{"formula": "bare AlN(10-10) following hydrogen adsorption, 19.4 × 10¹⁴ cm⁻² H added", "case": "reaction 1/2 H2(g) → H(surface), periodic surface cell, 0.93 nm² in area", "xc": "HSE06//r2SCAN+rVV10", "remark": "not checked against measurements; a rebuilt layer, which a real surface needn't reach", "mean ΔE_rxn from zero up to this coverage [eV]": -0.40, "mean differential reaction energy over the coverage step from 13.0 per nm² to this coverage [eV]": 0.49}
{"formula": "clean monoclinic WO3(001)", "case": "ordered monolayer of the amine C6H7N (R-NH2 → RNH2*, R = phenyl)", "xc": "BEEF-vdW on rev-vdW-DF2 geometries", "remark": "not checked against measurements; a small difference, which magnifies errors", "differential reaction energy per molecule from 1.84 to 3.69 molecules/nm² (negative = favorable) [eV]": -0.9}
{"formula": "the reaction C2* → 2 C* on Si-terminated C54-TiSi2(111)", "xc": "RPBE//rev-vdW-DF2", "remark": "not checked against measurements; the surface itself rearranges", "reaction energy for separately adsorbed reactants and products [eV]": -0.47}
{"formula": "SiF(CH3)2(a) → Si(CH3)2(a) + F(a) on the W(110) facet", "xc": "optB88-vdW//rev-vdW-DF2", "remark": "the same calculation in rev-vdW-DF2 missed its lab check", "forward barrier E_a,fwd, referenced to the adsorbed reactant [eV]": 0.47}
{"formula": "a regular In-O bond near the interface of amorphous SiO2 on amorphous InGaZnO4 (model 2)", "case": "0.4 Å into the amorphous SiO2 from interface 1, total charge 0, reaction: among the atoms of In-O + H2, a step that breaks H-H and forms In-H and O-H", "xc": "HISS", "remark": "one path at one site in one model; not checked against measurements", "energy of the initial state with respect to the neutral site plus free H2 [eV]": 0.14, "E_FS relative to neutral site + H2(g) [eV]": 1.43}
{"formula": "amorphous InGaZnO4 of low density (5.24 g/cm³)", "case": "O atom (bonded to 1 In and 2 Ga at 1.86 to 2.11 Å), defect-free, quenched sample 1", "xc": "HSE06 on r2SCAN geometries", "remark": "such values missed their lab check; a learned potential made the glass", "C_Q(¹⁷O) [MHz]": 5.55}
{"formula": "monoclinic HfO2", "sg": "P21/c", "case": "Nb on Hf's site, net spin 1 μB at charge 0 and 2 μB at charge -1", "xc": "HSE06 + one-dimensional multiphonon theory", "remark": "such values missed their lab check badly, and real capture can be far faster", "electron trapping cross-section at 300 K, direct multiphonon mechanism, trap charge 0 before capture [cm²]": 1.5e-15, "electron trapping cross-section at 150 K, direct multiphonon mechanism, trap charge 0 before capture [cm²]": 2e-15, "electron trapping cross-section at 450 K, direct multiphonon mechanism, trap charge 0 before capture [cm²]": 1.3e-15, "electron capture coefficient C_n at 300 K by direct multiphonon capture, initial charge state 0 [cm³/s]": 1.4e-08, "E_a of the electron capture cross section around 300 K, defect initially in charge state 0 [eV]": -0.01}
{"formula": "clean m-ZrO2(-111)", "case": "Cl atom (in Cl3Hf; bonded to Hf, and to Zr of the surface; Cl-Hf 2.49 Å, Cl-surface Zr 2.81 Å) of the adsorbed product of the step HfCl4 → HfCl3* + Cl*, adsorbed at an areal density of 0.75/nm²", "xc": "r2SCAN on r2SCAN+rVV10 geometries", "remark": "the product may have lower forms", "Bader effective charge of chlorine in the ground state [e]": -0.69, "Bader charge of Cl with the core hole (hole charge included) [e]": 0.04, "adsorbate Bader electron gain in the core-hole state (overstates charge transfer)": 0.21}
{"formula": "hexafluorobutadiene adsorbed on hydroxylated anatase TiO2(001), with 4.7 terminal OH per nm²", "case": "adsorbed as the whole molecule, 0.78 per square nanometre", "xc": "HSE06-D3//r2SCAN+rVV10", "remark": "not checked against measurements; the real surface's reconstruction is left out", "E_slab+ads − E_slab − E_ads,free [eV]": -0.54}
{"formula": "a-In–Ga–Zn–O with cation ratio In:Ga:Zn = 2:3:1", "case": "O atom (bonded to 3 In; 3.33 Å from the defect) at an O vacancy holding two H (charge 0; as two H on metals; the missing O was bonded to 2 In, 1 Ga and 1 Zn; nearest metals In at 1.8 Å, Ga at 2.1 Å, Zn at 2.4 Å, In at 2.4 Å and In at 3.4 Å)", "xc": "HSE06 on r2SCAN geometries", "remark": "such values missed their lab check; a learned potential made the glass", "C_Q(¹⁷O) [MHz]": 4.37}
{"formula": "Ru(Me-amd)(CO)2 adsorbed on Ru(10-15)", "case": "Me-amd: N,N'-dimethylacetamidinate", "xc": "rev-vdW-DF2", "longest Ru-C bond length in the adsorbate [Å]": 2.02, "longest C-O bond length in the adsorbate [Å]": 1.23}
{"formula": "zinc-blende cadmium sulfide", "case": "Sb replacing S", "xc": "r2SCAN with HSE06 band edges", "remark": "a further charge may be stable; this method missed its lab check", "lower limit of the stable charge states [e]": -1}
{"formula": "Al/Ni-terminated NiAl(110) with adsorbed CH3CH(CH3)NCH", "xc": "rev-vdW-DF2", "remark": "this method missed its lab check", "reaction energy to form it from the gases CH4, NH3 and H2 [eV]": 3.10}
{"formula": "atomic Cl coadsorbed with a pre-existing SiCl adlayer (5.4 nm⁻²) on Si-terminated CoSi2(111)", "case": "slab area 1.12 × 10⁻¹⁴ cm² per cell", "xc": "rev-vdW-DF2", "remark": "this method missed its lab check on clean surfaces", "chemisorption or physisorption energy (negative if bound) [eV]": -3.04, "ΔΔE_ads vs. clean surface (positive = weaker binding) [eV]": 0.18}
{"formula": "otherwise H-passivated Si(001)-2×1 surface", "case": "reaction Cl* + H* → HCl(g) (recombinative desorption) with one atom from each of two neighbouring top atoms that aren't dimerised (GeH-Cl and GeH-H), slab model with a 2.36 nm² lateral cell", "xc": "r2SCAN+rVV10", "remark": "not checked against measurements; the surface rearranged as it relaxed", "E_rxn to fully separated products [eV]": 0.45, "surface reaction energy excluding product desorption [eV]": 0.32, "ΔE_des of the gaseous product [eV]": 0.13}
{"formula": "S substituting for Al at the coincidence interface of Al3Sc(111) with Ta-terminated WC-type TaN(0001)", "case": "areal solute density 1/0.87 nm⁻², commensurate 1:4 surface cells, θ = 0°, ε(TaN) = -1.6%, -1.6%", "xc": "r2SCAN", "remark": "not checked against measurements; an idealized interface, with no sites tried inside the TaN", "solute binding energy at the most stable site relative to a substitutional site in bulk Al3Sc, negative if bound [eV]": -0.33}
{"formula": "an adlayer of SiH on Si-terminated MnP-type RhSi(011) (axes b < a < c)", "case": "1.58 nm² cell", "xc": "rev-vdW-DF2", "work function for an areal density of 7.6 adsorbates per nm² [eV]": 4.58, "mean net charge per adsorbate from Bader analysis, coverage 7.6 per nm² [e]": 0.25, "work function for an areal density of 10.1 adsorbates per nm² [eV]": 4.53, "mean net charge per adsorbate from Bader analysis, coverage 10.1 per nm² [e]": 0.21, "work function for an areal density of 12.6 adsorbates per nm² [eV]": 4.62, "mean net charge per adsorbate from Bader analysis, coverage 12.6 per nm² [e]": 0.14}
{"formula": "Al8Mo3", "sg": "C2/m", "case": "0.2 at.% excess Al, cell with β = 101°", "xc": "r2SCAN + transition-state theory with r2SCAN vibrations", "remark": "this method missed its lab check on diffusion in compounds; a lower path may exist", "activation energy for net-transport (not tracer) diffusion of Al along the a axis at 300 °C [eV]": 3.87, "log₁₀ of the a-axis Al diffusivity for net mass transport (not the tracer diffusivity) in cm²/s at 100 °C": -51.8, "log₁₀ of the a-axis Al diffusivity for net mass transport (not the tracer diffusivity) in cm²/s at 300 °C": -33.5, "log₁₀ of the a-axis Al diffusivity for net mass transport (not the tracer diffusivity) in cm²/s at 400 °C": -28.4, "pre-exponential term D_0 of Al diffusion along [100] (net transport, not tracer) [cm²/s]": 4, "ΔV* for Al diffusion ∥ a (net transport, not tracer) [atomic volumes]": 0.80}
{"formula": "F at an interstitial site in amorphous In-Ga-Zn oxide (In:Ga:Zn = 1:2:1 at. ratio)", "case": "fluorine incorporated as fluoride, bridging two gallium atoms at 1.97 and 2.02 Å, defect charge -1", "xc": "r2SCAN", "remark": "a learned potential made the glass", "harmonic frequency of the defect's highest localized mode with the host clamped [cm-1]": 387, "net atomic charge of that F from Bader analysis [e]": -0.78}
{"formula": "epsilon-Au3In", "case": "a < b setting", "xc": "PBEsol + Boltzmann transport", "remark": "the same calculation in r2SCAN missed its lab check", "phonon-limited electrical resistivity along a at 673 K [μΩ-cm]": 16.9, "phonon-limited electrical resistivity along b at 673 K [μΩ-cm]": 23.5, "c-axis phonon-limited resistivity at 673 K [μΩ-cm]": 24.4, "orientationally averaged phonon-limited resistivity at 673 K [μΩ-cm]": 21.0}
{"formula": "formation of CH2CH* and H* from C2H4* on the Mo/N-terminated β-Mo2N(001) slab", "xc": "rev-vdW-DF2", "remark": "this method missed its lab check", "forward barrier E_a,fwd, referenced to the adsorbed reactant [eV]": 0.57, "TS energy vs. gas-phase reactant [eV]": -0.96}
{"formula": "atomic C adsorbate on the Al3Sc (111) facet terminated by both Al and Sc", "case": "carbon in the energetically favored site, area density 1.1 nm⁻²", "xc": "rev-vdW-DF2", "z(C) − z(top atoms of clean surface) [Å]": 0.02, "C–Al nearest-neighbour distance [Å]": 1.97, "net Bader charge of C [e]": -2.44}
{"formula": "amorphous Ga-Zn oxide (Ga:Zn = 1:5)", "case": "Zn atom (bonded to 4 O; 2.61 Å from the defect) at an O vacancy holding one H (charge -1; as H on metal; the missing O was bonded to 2 Ga and 1 Zn; nearest metals Ga at 1.7 Å, Zn at 1.8 Å, Ga at 2.5 Å, Zn at 3.1 Å and Zn at 3.3 Å)", "xc": "r2SCAN", "remark": "such values missed their lab check; a learned potential made the glass; metals trap two of the electrons, and in HSE06 such forms are almost never as stable as charge +1", "⁶⁷Zn quadrupole coupling constant (C_Q) [MHz]": 24.7, "asymmetry parameter of the nuclear quadrupole interaction": 0.22}
{"formula": "the gas-phase dissociative ionization e⁻ + Pb(OH)3 → Pb(OH)2 + OH⁺ + 2 e⁻", "xc": "PBE0-D3(BJ)//ωB97X-D3(BJ)", "remark": "not checked against measurements", "0 K thermochemical limit for the reaction [eV]": 13.90}
{"formula": "amorphous Si3N4 with surface densities of 4.3 NH2 and 4.3 NH per nm²", "case": "reaction NH2* + OctSH → C8H17S* + NH3 (OctSH = 1-octanethiol), in-plane cell area 2.33 nm², pressure of the gas 10 Pa", "xc": "transition-state theory on optB88-vdW//r2SCAN+rVV10", "remark": "r2SCAN+rVV10 missed its lab check on sticking probabilities; its edge-sharing tetrahedra may be unusually reactive; one patch of a glass that a learned potential made; the slab has a lower form", "log10(r_net / s⁻¹) per site at 150 °C, competing reactions neglected": -3.2, "log10(r_net / s⁻¹) per site at 250 °C, competing reactions neglected": -3.3, "log10(r_net / s⁻¹) per site at 350 °C, competing reactions neglected": -3.3, "log10(r_net / s⁻¹) per site at 450 °C, competing reactions neglected": -3.3}
{"formula": "gas-phase reaction HfF3(OH) → HfF2(OH) + F", "xc": "ωB97M(2)//PBE0-D3(BJ)", "remark": "not checked against measurements", "reaction enthalpy for bond cleavage at 298 K [kJ/mol]": 660.5}
{"formula": "an isolated pair of neutral Ne and K atoms", "case": "lowest electronic state found, head-on collision, by centre-of-mass energy", "xc": "scalar-relativistic PBE0", "remark": "not checked against measurements", "classical turning point at 1 eV [Å]": 2.022, "classical turning point at 3 eV [Å]": 1.751, "classical turning point at 10 eV [Å]": 1.450, "classical turning point at 30 eV [Å]": 1.147, "classical turning point at 100 eV [Å]": 0.811, "classical turning point at 300 eV [Å]": 0.592}
{"formula": "amorphous In-Ga oxide (In:Ga = 1:1)", "case": "O atom (bonded to 3 In and 1 Ga; to 2 In and 1 Ga without the defect; 3.36 Å from the defect) at an O vacancy holding two H (charge +2; as one H on metal and a hydroxyl; the missing O was bonded to 2 In and 1 Ga; nearest metals Ga at 1.9 Å, In at 2.3 Å, In at 2.3 Å, Ga at 3.6 Å and In at 3.7 Å)", "xc": "r2SCAN", "remark": "not checked against measurements; a learned potential made the glass; without the cell's charged background, about 0.2 eV higher per unit of positive charge; with the core hole its sign may differ", "initial-state O 1s core-level binding energy shift relative to the O average in the defect-free film [eV]": 0.10, "defect-induced initial-state shift in the O 1s binding energy of the same atom [eV]": 0.40}
{"formula": "Si(C2O4)(OH)4²⁻ ion in water solution", "case": "octahedral, singlet, ligand bound by 2 carboxyl O; ligand, in any protonation state: oxalate", "xc": "ωB97M-V/SMD//B3LYP-D4 with no outer waters", "Si partial atomic charge (IAO) [e]": 1.82, "intrinsic atomic orbital charge on the oxalate ligand [e]": -1.47, "average intrinsic atomic orbital (IAO) charge per OH ligand [e]": -0.59, "maximum hydrogen IAO charge [e]": 0.383}
{"formula": "thermal-mode ALD Mo on Mo(110) (precursor: MoO2Br2, co-reactant: SiH(CH3)3)", "case": "doses: 10 Pa for 2 s then 100 Pa for 10 s, with 5 s purges", "xc": "a mean-field microkinetic model on rev-vdW-DF2 (worse than guessing on published processes)", "remark": "this model missed its lab check; some by-products' volatility is assumed; saturation is unsure, as dense layers rebuild the surface; no growth of Mo, with solid SiO2 favoured; that may be false, as this functional puts deposition too far uphill; not yet steady", "net number of Mo atoms deposited per unit area per cycle at 400 °C [atoms/nm²]": 0.11}
{"formula": "gaseous Ti(NHMe)(OMe)3", "xc": "PBE0-D3(BJ)", "molecular dipole moment [D]": 0.55, "HOMO eigenvalue [eV]": -6.52, "theoretical energy difference between the LUMO and the HOMO [eV]": 5.90, "E_ZPE [kJ/mol]": 468.0, "standard-state entropy at 298 K [J/(mol K)]": 535, "harmonic vibrational frequency of the most intense IR band [cm-1]": 1199}
{"formula": "single gas-phase pair of neutral Na and Ag atoms", "case": "collision: head-on, energy: CM frame, electronic state: lowest found", "xc": "scalar-relativistic Hartree-Fock", "remark": "not checked against measurements", "classical turning point at 1 eV [Å]": 2.056, "classical turning point at 3 eV [Å]": 1.818, "classical turning point at 10 eV [Å]": 1.521, "classical turning point at 30 eV [Å]": 1.258, "classical turning point at 100 eV [Å]": 0.981, "classical turning point at 300 eV [Å]": 0.729}